r²SCAN+U predicts that CsCe2Cl6 in C2, #5 has a density of 3.19 g/cm³.